Computed values

HSE06 run on AgAl2MgSr in Imm2, #44, neutral Mg_Sr defect, 25-atom cell finished: DOS near EF (about ±0.4 eV) = 0.396 states/eV per atom